Calculated properties

## orthorhombic SiSe2 (space group #72), boron-for-silicon substitution (B(Si)), 12.5% B
PBE+D3(BJ) results
lattice parameter a: 5.589 Å
unit-cell parameter b: 9.708 Å
c: 5.781 Å
mean dopant–neighbour distance over the 4 closest atoms: 2.080 Å
relative change in volume per atom: -2.802 %

## trigonal ordered InP0.5Sb0.5 (space group #156)
DFT (PBEsol) results
lattice parameter a: 4.367 Å
c: 7.218 Å
density: 5.327 g/cm³
mean nearest-neighbour distance: 2.621 Å
average nearest-neighbor distance around Sb (CN = 4): 2.771 Å